Crystal  Case  Method  Remark  Reaction energy for separately adsorbed reactants and products [eV]
dissociation of adsorbed AlH(CH3)2 into adsorbed Al(CH3)2 and H on Al/Ir-terminated IrAl(110) at a preadsorbed Ir coverage of 15.6 nm⁻²  1.02 nm² cell  r2SCAN+rVV10//rev-vdW-DF2  this method puts whole depositions too far uphill; a bond is so stretched that an adsorbate may be little more than its pieces; a pose with a barely broken bond is lower; an adsorbed state may be short-lived; it may split as it lands  -0.11